DFT results

mBEEF run on PtSn4S8Se2 (No. 156) finished: electron effective mass m* = 0.63 m0
evGW0@r²SCAN run on Te2SeSO8 (No. 8), +0.5% [010] uniaxial strain finished: calculated E_g (direct) = 4.877 eV
PBEsol+U+SOC run on C10H24Cu2N4O8 (No. 2) (remark: not the ground state) finished: total magnetic moment per atom = 0.04 μB/atom
MACE-MPA-0 (machine-learned potential) run on anatase (titanium dioxide), shear strain of +2.25% between the [001] and [100] directions finished: strain energy = 0.988 meV per atom, shearing stress = 1.193 GPa
PET-OMat-S (machine-learned potential) run on RhAu8 (I4/mmm) (remark: without LO-TO splitting) finished: maximum zone-center phonon frequency (no LO-TO splitting) = 142 1/cm
WC run on HfZr3O8 (No. 21), constrained to the HfTi3O8 lattice finished: directionally averaged hole effective mass (harmonic mean) = 0.951 m0
PBEsol run on H4FeO2Br2 (C2/m) finished: max. atomic spin moment m_s = 3.248 μB
MACE-MPA-0 (machine-learned potential) run on IrFeZn6 (No. 25) (remark: not the ground state) finished: G_VRH = 37.12 GPa, polycrystalline Young's modulus (Hill) = 100.4 GPa, Poisson's ratio from the Hill-averaged bulk and shear moduli = 0.353, polycrystalline longitudinal elastic wave velocity v_l = 4.121 km/s, polycrystalline transverse sound velocity = 1.964 km/s, Θ_D (elastic) = 274.1 K
r²SCAN+SOC run on MnS2 (manganese disulfide) (No. 186), ↑↓↑↓ spin order finished: max. atomic spin moment m_s = 3.097 μB, maximum absolute local orbital moment = 0.001 μB, energy relative to the solution from a ferromagnetic initial guess = 2.435 meV per Mn atom; vs measured: MnS2 (pyrite, Pa-3): ordered moment = 5 μB (for Mn)
WC run on perovskite potassium zinc fluoride finished: calculated E_g (direct) = 5.516 eV
EAM (force field) run on CoPd4Ni2Cu (No. 99), +2% (001) biaxial strain finished: strain energy = 3.146 meV per atom, average in-plane stress (tensile positive) = 1.770 GPa
LDA (VWN) run on Sc2TiCu (No. 123) finished: calculated energy band gap = 0.00 eV
PBEsol+DMFT run on FeCo2Pt4Ni (No. 10) finished: maximum long-time d-shell magnetic moment in the paramagnetic phase = 2.634 μB, max. d-shell μ_inst = 2.860 μB
PBEsol run on WCu2Al (P4/mmm) finished: Θ_D (elastic) = 402.1 K
r²SCAN+D3(BJ) run on Cu2VTe3 (P21/m) finished: DOS within ~0.4 eV of E_F = 0.405 states/eV per atom, DOS spin polarization near E_F = 62.82 %, max. atomic spin moment m_s = 1.749 μB
PBEsol run on Y8Ni (P-62m) finished: DOS within ~0.2 eV of E_F = 1.274 states/eV per atom